{"formula": "AlBAs₂", "sg": "P3m1", "xc": "r2SCAN", "atomic volume [A^3/atom]": 18.2}